First-principles data

Task: estimate the DFT-r2SCAN result for HgCd(CO3)2 (C2/c).
Answer: mean Hg Bader volume 18.4 Å^3, mean Cd Bader volume 14.9 Å^3, mean C Bader volume 3.2 Å^3 and mean O Bader volume 13.6 Å^3

Task: estimate the r²SCAN+U result for monoclinic Bi2FeGaO6 (P21/c, no. 14).
Answer: electron effective mass at 17° from the normal to the ab plane 8.8 m₀, me* along b 13 m₀ and electron effective mass me* at 17° from a 16 m₀

Task: estimate the r²SCAN+U result for Cu2Ti3W(PO4)6 (P1).
Answer: energy separation between the spin-up and spin-down valence band maxima 0.03 eV and energy separation between the spin-up and spin-down conduction band minima 0.03 eV

Task: estimate the DFT-r2SCAN result for Ba2MgAg4Sn3 (P-4m2).
Answer: C11 92.2 GPa, C12 18.6 GPa, C13 42.3 GPa, C33 73.0 GPa, C44 21.9 GPa and C66 16.3 GPa